Computed values

Within r2SCAN+rVV10, orthorhombic Ti3B4(001) grown on tetragonal InGaSb2(100) [zincblende (110)] (remark: this method failed a lab check: work of separation) is found to have an interfacial work of separation of 1.99 J m⁻².
Within r2SCAN+rVV10, cubic CoSi2(111) grown on D88 Ti5Si3(0001) is found to have an interfacial work of separation of 3.48 J m⁻², a shortest nearest-neighbour distance across the interface of 2.32 Å and a contact potential Vc of 2.32 eV.
the interface between CrFe and a-Al2O3 was studied in r2SCAN with HSE06 band edges (remark: a learned potential made the glass; doubtful), where its p-type Schottky barrier height equals 4.145 eV.
Within r2SCAN+rVV10, Td-WTe2/single-layer WSSe (Se side down) is found to have an energy per unit area to separate the interface into unrelaxed slabs of 0.272 J m⁻², a vertical separation dz at the interface of 3.539 Å, a contact work function of 4.487 eV and a shift of the vacuum level caused by the 2D overlayer of 0.749 eV.
1L-PtSeTe/1L-Mo0.25W0.75Se2 was studied in r2SCAN+rVV10 with HSE06 band edges, where its conduction band offset Ec(PtSeTe) − Ec(Mo0.25W0.75Se2) equals -0.153 eV.
Within r2SCAN, the interface between crystalline Ti3WN4 and a-Al2O3, interfacial oxygen 7 nm⁻² (remark: a learned potential made the glass; this method failed its lab check) is found to have an effective work function of the metal on the dielectric of 5.821 eV.
Within r2SCAN with HSE06 band edges, a ScSi contact to ZnO(0001) (remark: this method failed its lab check) is found to have an n-type Schottky barrier height of -0.07 eV and a p-type Schottky barrier height of 2.57 eV.
Within r2SCAN+rVV10 with HSE06 band edges, P63/m Si3N4(10-10) on I4mm BaSrTi2O6(100) [perovskite (110)] is found to have a valence band offset Ev(Si3N4) − Ev(BaSrTi2O6) of 1.29 eV and a conduction band offset Ec(Si3N4) − Ec(BaSrTi2O6) of 3.78 eV.